At the DD-PBE0 on HSE06 geometries level, a Zn-on-Si substitution (Zn_{Si}) in 3C-SiC (3C polytype, charge -1, spin 1/2, about C3v symmetry, nucleus: C with 4 Si at 1.87 to 1.90 Å, 6.35 Å from the atom with the most spin, mean of 3 alike) shows an isotropic ¹³C hyperfine coupling constant of 3.67 MHz, a dipolar part of the ¹³C hyperfine interaction, (A∥ − A_iso)/2 of 1.36 MHz and a Voronoi spin population of the atom of 0.012 electrons. According to HSE, Cr on Al's site in Al8SbAs7 in F-43m (an ordered alloy, on the 16e site with 3 As + 1 Sb neighbours at a mean 2.49 Å) (remark: this method missed its lab check on levels) has a zero-phonon line for hole capture in charge state -1 of 0.93 eV. According to PW6B95-D3(BJ)//ωB97X-D3(BJ), the gas-phase proton-transfer reaction WF6 + HBr → WBrF5 + HF (remark: the same calculation in ωB97M-V missed its lab check on transition metals' reaction enthalpies) has a ΔH_rxn at 298 K of 38.6 kJ mol⁻¹. According to transition-state theory with Eckart tunneling on ωB97M-V//ωB97X-D3(BJ), the gas-phase proton-transfer reaction Pt(CH3)2(CO)2 + HBr → Pt(CH3)Br(CO)2 + CH4 (remark: this method missed its lab check on rates) has a log10(k∞/k_coll) at 100 °C of -13.8, a log10(k∞/k_coll) at 200 °C of -11.8, a log10(k∞/k_coll) at 300 °C of -10.5 and a log10(k∞/k_coll) at 400 °C of -9.5. At the G0W0@ωB97X-D3(BJ)//ωB97X-D3(BJ) level, gaseous ZrCp (name: (cyclopentadienyl)zirconium) (remark: not checked against measurements; a ground state's spin is unsure) shows a binding energy of occupied level 13, counted from the highest, with levels of like energy grouped of 35.5 eV. According to DD-r2SCAN, a vacancy of Hf next to interstitial H in monoclinic HfO2 in P21/c (net spin 0 μB at charge +1 and 1 μB at charge 0, in a metastable form at charge +1) (remark: may be a broken-symmetry spin state; the host itself traps this carrier about as well) has an ε(+/0) − Ev of 0.66 eV and an Ec − ε(+/0) of 5.92 eV. According to HSE, a Li-on-Al substitution adjacent to a Mg-on-Al substitution (Li_{Al}–Mg_{Al}) in AlN (charge 0, spin 3/2, about Cs symmetry, nucleus: N with 3 Al at 1.86 to 1.87 Å and 1 Li at 2.03 Å, 3.08 Å from the atom with the most spin) has a ¹⁴N principal hyperfine coupling constant (smallest in magnitude) of 3.05 MHz, a ¹⁴N principal hyperfine coupling constant (middle by magnitude) of 3.43 MHz, a principal ¹⁴N hyperfine coupling constant of largest magnitude of 10.7 MHz and a core contribution to A_iso(¹⁴N) of -3.30 MHz. According to r²SCAN, an Ag-on-In substitution (Ag_{In}) in bixbyite In2O3 (In site with O coordination number 6 and average bond distance 2.19 Å, supercell moment 1 μB for charge +1, 0 μB for charge 0, metastable atomic arrangement for charge +1) (remark: this method missed its lab check) has an ε(+/0) − Ev of 0.41 eV and an Ec − ε(+/0) of 1.26 eV. At the r²SCAN level, SiGe (F-43m) with Mn on 3.12% of the Si sites (7.3×10²⁰ cm⁻³) (ordered alloy, periodic array of neutral dopants, at the undoped r2SCAN lattice, no spin-orbit coupling) (remark: not checked against measurements; its carriers are neither clearly free nor bound; the valence band edge is ill-defined) shows a mean energy of the second-lowest minority-spin manganese d level in the conduction band above the valence band maximum of 2.77 eV, an E_bottom of the second-lowest minority-spin Mn d level in the CB measured from the VBM of 2.66 eV, an upper edge of the second-lowest minority-spin Mn d level in the conduction band relative to the VBM of 2.91 eV, an electron occupancy of the next-to-lowest minority-spin Mn d level lying in the conduction band of 0.0 % and a Mn-projected weight of the second-lowest minority-spin Mn d level in the conduction band of 36 %. According to r2SCAN-D4//ωB97X-D3(BJ), the reactant complex of the gas-phase ligand exchange Nb(CH3)3Cl2 + Zn(C2H5)2 → Nb(C2H5)(CH3)3Cl + Zn(C2H5)Cl (singlet) (remark: not checked against measurements) has a H − H(separated reactants) at 298 K of -20.1 kJ mol⁻¹. At the r²SCAN level, a Zn atom (bonded to 4 O; 2.44 Å from the defect) at interstitial H (charge +1; as a hydroxyl; nearest metals Ga at 2.4 Å, Zn at 2.4 Å, Ga at 2.9 Å, Zn at 3.0 Å and In at 3.3 Å) in amorphous In-Ga-Zn oxide (In:Ga:Zn = 2:1:2) (remark: such values missed their lab check; a learned potential made the glass) shows a ⁶⁷Zn NQCC (C_Q) of -18.0 MHz and a ηQ of 0.60. According to r2SCAN + T-matrix, a Ta-on-Al substitution (Ta_{Al}) in zinc blende AlP (neutral defect with 2 unpaired electrons) (remark: not checked against measurements; leaves out scattering by the defect's spin or reorientation) has a frequency of the lowest phonon-scattering resonance, sharp or broad, determined from scattering phase shifts of 2.2 THz. At the RPBE on rescaled PBEsol geometries level, the (312) W surface in Im-3m (vicinal to (211), no surface reconstruction) (remark: not checked against measurements) shows a work function of 4.3 eV. In the lab, W (Im-3m) shows a work function of 4.54 eV (filament). According to HSE, a Ta-on-Sb substitution (Ta_{Sb}) in BiSbTe3 in P2/m (alloy with ordered site occupancies) (remark: an unsure finite-size correction; spin-orbit coupling matters here, and is left out; less sure for a partly filled d or f shell; a charge may not be stable; this method missed its lab check) has an ε(2+/+) − Ev of 0.39 eV, an Ec − ε(2+/+) of 0.24 eV, an ε(+/0) − Ev of 0.56 eV and an Ec − ε(+/0) of 0.08 eV. According to HSE06 on r2SCAN geometries, a Ga atom (bonded to 4 O at 1.81 to 1.90 Å) in amorphous Ga-Zn oxide (Ga:Zn = 1:5) (defect-free, quenched sample 7) (remark: such values missed their lab check; a learned potential made the glass) has a quadrupole interaction constant C_Q of the ⁷¹Ga nucleus of -10.3 MHz. According to ωB97M-V//r2SCAN+rVV10, NF3 on chlorinated rutile TiO2(110) (2.6 terminal Cl and 2.6 bridging Cl per nm²) (non-dissociative adsorption, θ = 0.87 nm⁻²) (remark: not checked against measurements; depends on the slab's thickness) has an adsorption energy, negative when adsorption is favourable of -0.46 eV.